Simulation summary

With r2SCAN on r2SCAN+rVV10 geometries, we obtain for intact adsorbed AlCl3 on bare monoclinic-phase ZrO2 (-111) substrate (coverage 0.75 × 10¹⁴ cm⁻²) (remark: at best metastable, as a reacted form is lower) a change in vacuum level on adsorption (after minus before) of 0.80 eV.
With r2SCAN on r2SCAN+rVV10 geometries, we obtain for the adsorbed product of the step O-TaCl4* + NH3 → O-TaCl3(NH2)* + HCl (earlier: TaCl5 binds at O-H and loses Cl as HCl) on hydroxylated α-cristobalite SiO2(101) (single silanols, 4.9 OH/nm²) (coverage 0.61 × 10¹⁴ cm⁻²) (remark: the product may have lower forms) a change in vacuum level on adsorption (after minus before) of 0.01 eV.
With r2SCAN on r2SCAN+rVV10 geometries, we obtain for intact adsorbed H2O on pristine In0.5Ga0.5As(110) (coverage 0.69 × 10¹⁴ cm⁻²) (remark: the alloy is an ordered stand-in) a change in vacuum level on adsorption (after minus before) of -0.10 eV.
With r2SCAN on r2SCAN+rVV10 geometries, we obtain for reacted MoO2Cl2 (split into ClMoO2 (on Ga and O) and Cl (on Ga)) on clean β-Ga2O3(010) slab (coverage 0.73 × 10¹⁴ cm⁻²) (remark: the surface is metastable, as it has a lower form; other products may be lower) a change in vacuum level on adsorption (after minus before) of 0.32 eV.
With r2SCAN on r2SCAN+rVV10 geometries, we obtain for reacted ZrCl4 (split into Cl3Zr (on In and O) and Cl (on In)) on (111)-oriented bixbyite In2O3 with a bare surface (coverage 0.56 × 10¹⁴ cm⁻²) (remark: other products may be lower) a change in vacuum level on adsorption (after minus before) of 0.77 eV.
Calculations on reacted B2H6 (rearranged) on fluorinated w-ZnO(10-10), 11.9 F nm⁻² (coverage 0.75 × 10¹⁴ cm⁻²) with r2SCAN on r2SCAN+rVV10 geometries (remark: the surface is metastable, as it has a lower form; other products may be lower) yield a change in vacuum level on adsorption (after minus before) of 0.01 eV.
Calculations on intact adsorbed HCOOH on bare GaN(10-10) (coverage 1.01 per nm²) with r2SCAN on r2SCAN+rVV10 geometries (remark: at best metastable, as a reacted form is lower) yield a change in vacuum level on adsorption (after minus before) of 0.68 eV.
With r2SCAN on r2SCAN+rVV10 geometries, we obtain for intact adsorbed NH3 on bare a-Al2O3 (coverage 0.90 × 10¹⁴ cm⁻²) (remark: one small patch, and a learned potential made the glass) a change in vacuum level on adsorption (after minus before) of -1.31 eV.